First-principles data

Ti2CrN3 [I4/mmm] / HSE06 hybrid DFT / maximum site-projected spin moment 2.629 μB
TiCoCu [I4mm], 7.5 GPa / DFT (PBEsol) (remark: doubtful: a reported test of magnetic order or of stability may not show what is said of it) / maximum site-projected spin moment 0.330 μB